Calculated properties

HfZr3O8 [P2/m] was studied in r2SCAN+D3(BJ), where its calculated energy band gap equals 4.21 eV.
Within PBEsol+DMFT, V4SnN2Se [P-6m2] is found to have a maximum dynamically screened moment of a d shell in the paramagnetic state of 0.564 μB, a highest instantaneous on-site magnetic moment of the d electrons of 1.882 μB and a quasiparticle mass renormalization of 1.622.
Ba3Pd3Zn3CdSi2 [Cm] was studied in PBEsol, where its mean bond length between the Cd site and its 6 nearest neighbours equals 2.656 Å.
Within r2SCAN, La4Au2Zn3Ag3 [Fmm2] is found to have a calculated energy band gap of 0.00 eV.
Pt3Au2Cu [P-3m1] (-1.5% uniaxial strain along [1-100]) was studied in HSE06, where its DOS within ~0.2 eV of E_F equals 0.344 states/eV per atom, its ΔE vs. the undeformed cell equals 2.650 meV atom⁻¹ and its longitudinal stress in uniaxial tension (+) or compression (−) equals -3.660 GPa.
Pb2Ge3Si3 [Pm] was studied in r2SCAN+SOC, where its ΔH_f equals 0.22 eV/atom.
Within rev-vdW-DF2, TaTi2Ru [P4/mmm] is found to have a volume per atom of 15.9 Å³ per atom.
Within vdW-DF-C09, NaMgCuF6 [P312] (remark: doubtful) is found to have an average electron effective mass of 5.09 m0.